First-principles data

N2H4 on Mo(110) precovered with 1.1 ethylbenzene molecules per nm², 1.75 nm² cell, PhEt: ethylbenzene
functional: RPBE//rev-vdW-DF2
remark: the same calculation in rev-vdW-DF2 missed its lab check on clean surfaces; the clean surface's cell may differ in width
shift in adsorption energy vs. the clean surface (positive if weaker): 0.22 eV

NH3 adsorbed on Ru(0001) precovered with 1.9 chd per nm², 1.59 nm² cell, chd: 1,3-cyclohexadiene
functional: rev-vdW-DF2
remark: this method missed its lab check on clean surfaces; the clean surface's cell may differ in width
shift in adsorption energy vs. the clean surface (positive if weaker): 0.28 eV